Simulation summary

Ag18Bi5WSe18 (P3, trigonal)
functional: r2SCAN+rVV10
shear modulus: 13 GPa
Young's modulus: 34 GPa

Bi17W3O34 (P1), (100) surface
functional: DFT-r2SCAN
remark: perhaps lowered by a distortion
surface energy: 0.37 J/m²